Calculated properties

copper (Fm$\bar{3}$m), 10-atom triangular copper adislands on the (111) face, non-reconstructed, each a single atomic layer continuing the substrate stacking, 6×6 surface unit cell, one A-step terminated (square microfacets), one B-step terminated (triangular microfacets) by PBEsol (remark: not checked against measurements; includes the corners and the periodic images) -> island energy difference ΔE (A-type minus B-type steps) 76.0 meV, energy difference between A-step and B-step islands (E$_{A}$ − E_B) per atomic spacing of perimeter 5.7 meV